Simulation summary

At the r2SCAN+rVV10 with HSE06 band edges + a hydrogenic model with r2SCAN's band mass level, a sodium interstitial (Na_i) in ordered AlSb0.75As0.25 [P-43m, cubic] (ordered alloy, under the most favorable growth conditions for the defect, Δμ_Na = -0.67 eV relative to the elemental phase) (remark: a lower state may be missing; not checked against measurements) shows a defect formation energy at the valence band maximum (q = 0) of 1.22 eV.